## Ba₂Ir₃ (space group Cmce)
r2SCAN results
daylight transmission at 10 nm thickness: 24 %

## Nb₃Sb₂Te₅ (space group I4̄3m)
r2SCAN results
remark: signs depend on the cell's orientation
electronic contribution to the Pockels coefficient r41: -0.09 pm/V

## Cs₂PtC₂ (space group P3̄m1), aluminum replacing carbon
r2SCAN with HSE06 band edges results
number of unpaired electrons in the +1 charge state: 2

## Pd₃AuSn (space group C2/c), 197Au Mössbauer spectrum
r2SCAN results
Au quadrupole splitting: 0.93 mm/s
Au-site Vzz: 7.86 ×10²¹ V/m²
ηQ(Au): 0.84

## Zr₂Ni₂GaSb (space group I4̄2d)
GW (G0W0@r2SCAN) results
calculated direct band gap: 0.80 eV
calculated band gap with SOC: 0.80 eV
calculated direct band gap with SOC: 0.80 eV

## amorphous Sb15Se54S31
r2SCAN+rVV10 results
mean coordination number ⟨r⟩: 2.181
ΔEf: -0.003 eV atom⁻¹

## Pd₅AuSn₄ (space group Immm)
r2SCAN results
Au-site Vzz: -6.24 ×10²¹ V/m²
ηQ(Au): 0.33
magnitude of CQ(Au): 82.5 MHz
position of the highest-frequency peak in the gold NQR spectrum: 42.0 MHz

## 4H-BaRuO₃ (space group P6₃/mmc)
r2SCAN results
TCW: 117 K

## CaIrZnSn (space group C2/m)
r2SCAN results
magnitude of CQ(Ir): 150 MHz
position of the highest-frequency peak in the iridium NQR spectrum: 80.5 MHz

## Ba₂HgAsP (space group Cmc2₁)
r2SCAN+rVV10 results
Hg-site Vzz: -17.3 ×10²¹ V/m²
ηQ(Hg): 0.94
magnitude of CQ(Hg): 162 MHz
position of the highest-frequency peak in the mercury NQR spectrum: 92.0 MHz

## CeIrH3 (space group Cmcm), 193Ir Mössbauer spectrum
r2SCAN results
Ir quadrupole splitting: 3.06 mm/s
Ir-site Vzz: 19.8 ×10²¹ V/m²
ηQ(Ir): 0.08

## RbPtH₂Cl₈ (space group P1̄)
r2SCAN+rVV10 shifted to the HSE06 gap results
direct absorption coefficient at 589 nm: 13 per μm

## alpha-quartz SiO2 (space group P3221), Al on Si's site next to C on O's site
HSE06 results
remark: Al_Si–C_O(+3) may not be converged
E_bind (positive means attraction) for (Al_{Si}–C_{O})••• formed from Al_{Si}• + C_{O}••: 5.57 eV

## CaNiN (space group P4/mmm)
r2SCAN results
E_coh per atom: 4.58 eV atom⁻¹
mass per unit volume: 4.21 g/cm3

## amorphous Sr0.9Al0.1O1.05 on GaN
r2SCAN with hybrid band edges results
remark: a learned potential made the glass; this method failed a lab check: barrier for electrons
conduction band discontinuity ΔEc (positive if higher in Sr₀.₉Al₀.₁O₁.₀₅): 1.506 eV

## V₆O₅F₁₉ (space group P1)
r2SCAN+U+rVV10 results
E above hull: 27 meV per atom

## zinc-blende GaAs (space group F-43m), interstitial F
HSE06 results
(+/-) level relative to the valence band maximum: 0.16 eV
(+/-) level's depth below the conduction band minimum: 1.19 eV

## C₄H₇LiO₂ (space group P2₁/c)
r2SCAN+rVV10 and r2SCAN results
e⁻ polaron eff. mass: 10 mₑ

## Ca₂PtSn (space group P2₁/m)
r2SCAN results
elastic modulus c66: 7.5 GPa

## KBiO₂ (space group C2/c)
r2SCAN results
RMS atomic displacement (O, a axis, 298 K): 0.113 Å
rms displacement of O along the b axis at 298 K: 0.150 Å
O c-axis RMS displacement at 298 K: 0.107 Å

## Nb(110)/SiO₂(0001) (quartz structure) interface
r2SCAN+rVV10 results
separation between the metal and substrate slabs: 3.37 Å

## CaMnC (space group P4/nmm)
r2SCAN with spin–orbit coupling results
local orbital moment on Mn for spin quantisation along the c axis: 0.022 μB
orbital moment μL of Mn for spins parallel to the a axis: 0.011 μB

## Ca₄AuIn (space group C2/c)
r2SCAN results
Au-site Vzz: 17.1 ×10²¹ V/m²
ηQ(Au): 0.33
magnitude of CQ(Au): 226 MHz
position of the highest-frequency peak in the gold NQR spectrum: 115 MHz

## Lu₂Ge₂O₇ (space group C2/m), holes
HSE06 with spin–orbit coupling results
thermoelectric power (TEP) at 300 K with doping of 1e+18 per cubic centimetre: 708 μV/K
thermoelectric power (TEP) at 300 K with doping of 1e+19 per cubic centimetre: 509 μV/K
thermoelectric power (TEP) at 300 K with doping of 1e+20 per cubic centimetre: 313 μV/K
thermoelectric power (TEP) at 300 K with doping of 1e+21 per cubic centimetre: 140 μV/K

## Ba₈RhPt₂Ag (space group P2/m)
r2SCAN results
ηQ(Rh): 0.09
Pt-site Vzz: -5.66 ×10²¹ V/m²
ηQ(Pt): 0.79

## YSc₃O₆ (space group Ia3̄), native scandium interstitial, defect formation energy minimized over growth conditions
r2SCAN with HSE06 band edges results
remark: further charges may be stable
defect formation energy with EF halfway between the VBM and CBM: -2.35 eV

## Ta₂Rh₂Pt (space group C2/m)
r2SCAN results
ηQ(Ta): 0.67

## Cs2AgPdO4 (space group Amm2)
r2SCAN shifted to the HSE06 gap results
refractive index at 589 nm: 1.51

## K₂NiI₂Br₂ (space group Fmmm)
HSE06 results
calculated direct band gap: 2.11 eV
calculated band gap with SOC: 2.02 eV

## FeIrZn (space group Imm2)
r2SCAN results
ηQ(Fe): 0.31
Ir-site Vzz: -16.3 ×10²¹ V/m²
ηQ(Ir): 0.65
magnitude of CQ(Ir): 322 MHz
position of the highest-frequency peak in the iridium NQR spectrum: 172 MHz

## La₅Pt₅Au₂ (space group C2/m), 197Au Mössbauer spectrum
r2SCAN results
Au quadrupole splitting: 3.80 mm/s
Au-site Vzz: 34.5 ×10²¹ V/m²
ηQ(Au): 0.49

## Pd₆Pt₂Al (space group P4₂/mnm)
r2SCAN results
Pt-site Vzz: -2.17 ×10²¹ V/m²
ηQ(Pt): 0.78